Computed values

## monoclinic lanthanum copper selenide (LaCuSe2) (P21/c, no. 14)
r2SCAN results
κph,a (300 K, r2SCAN BTE): 1.20 W m⁻¹ K⁻¹
κph(300 K) parallel to b from the Peierls–Boltzmann equation at the r²SCAN level: 1.40 W m⁻¹ K⁻¹
phonon thermal conductivity along the c axis at room temperature from r2SCAN Boltzmann transport calculations: 1.19 W m⁻¹ K⁻¹
phonon MFP at 50% of cumulative κL at room temperature from the Boltzmann transport equation with r2SCAN: 24.1 nm
average lattice thermal conductivity κL at room temperature without isotope scattering (Boltzmann transport equation, r2SCAN): 1.26 W m⁻¹ K⁻¹
relative weight of four-phonon processes in the scattering of heat-conducting phonons at room temperature (r2SCAN Boltzmann transport): 17.0 %